Computed values

r2SCAN meta-GGA gives the metal with the most spin at an O vacancy holding one H (charge 0; with one electron trapped on metals) in Ga₂O₃ with an amorphous structure (remark: not checked against measurements; a learned potential made the glass; this method's Ga and In couplings were 30 to 70% too small in two measured radicals; the isotropic part lacks core polarization; such forms are almost never the stable ones; some sites may ionize in a larger cell) an isotropic ⁶⁹Ga hyperfine coupling (mean over the 6 sites where it's bonded to 4 O) of 2666 MHz. HSE06 on r²SCAN geometries gives a Ga atom (neighbours O at 1.83, 1.84, 1.87 and 1.93 Å; nearest metal Zn at 3.07 Å; 4.59 Å from the defect) at an O vacancy (charge +1; the missing O was bonded to 2 Ga and 1 Zn; nearest metals Ga at 1.7 Å, Ga at 2.9 Å, Zn at 3.0 Å, Ga at 3.0 Å and Ga at 3.7 Å) in amorphous gallium zinc oxide with an atomic Ga:Zn ratio of 1:1 (remark: not checked against measurements; a learned potential made the glass; this method's Ga and In couplings were 30 to 70% too small in two measured radicals; the isotropic part lacks core polarization; this form is never the stable one in HSE06) an isotropic ⁶⁹Ga hyperfine coupling of 80.8 MHz, a principal ⁶⁹Ga hyperfine value (smallest in size) of 78.2 MHz, a principal ⁶⁹Ga hyperfine value (middle in size) of 78.8 MHz and a principal ⁶⁹Ga hyperfine value (largest in size) of 85.3 MHz. r2SCAN meta-GGA gives a Ga atom (neighbours O at 1.81, 1.85 and 1.94 Å; nearest metal Zn at 2.99 Å; 1.82 Å from the defect) with the most spin in its sphere at an O vacancy (charge +1; the missing O was bonded to 1 In, 1 Ga and 2 Zn; nearest metals Ga at 1.8 Å, Zn at 2.1 Å, Zn at 2.5 Å, In at 2.6 Å and Ga at 3.5 Å) in a-InGaZnO₄ (cooling rate 3 K/ps) (remark: not checked against measurements; a learned potential made the glass; it may ionize in a larger cell; this method's Ga and In couplings were 30 to 70% too small in two measured radicals; the isotropic part lacks core polarization; this form is never the stable one in HSE06) an isotropic ⁶⁹Ga hyperfine coupling of 1354 MHz, a principal ⁶⁹Ga hyperfine value (smallest in size) of 1302 MHz, a principal ⁶⁹Ga hyperfine value (middle in size) of 1304 MHz and a principal ⁶⁹Ga hyperfine value (largest in size) of 1455 MHz. HSE06 on r²SCAN geometries gives a Ga atom (neighbours O at 1.84, 1.90, 1.99, 2.05 and 2.32 Å; H at 1.95 Å; nearest metal Zn at 2.74 Å; 1.95 Å from the defect) at interstitial H (charge 0; as H on metal; nearest metals Zn at 1.8 Å, Ga at 1.9 Å, Ga at 2.8 Å, Ga at 2.8 Å and Zn at 3.1 Å) in amorphous In-Ga-Zn-O (In:Ga:Zn = 1:3:2) (remark: a learned potential made the glass; this method's Ga and In couplings were 30 to 70% too small in two measured radicals; the isotropic part lacks core polarization; this form is never the stable one in HSE06) an isotropic ⁶⁹Ga hyperfine coupling of -238 MHz, a principal ⁶⁹Ga hyperfine value (smallest in size) of -216 MHz, a principal ⁶⁹Ga hyperfine value (middle in size) of -247 MHz and a principal ⁶⁹Ga hyperfine value (largest in size) of -252 MHz.